Computed values

Calculations on LaFClI (R3m) with PBEsol+D3 yield a mean atomic volume of 26.0 A^3/atom.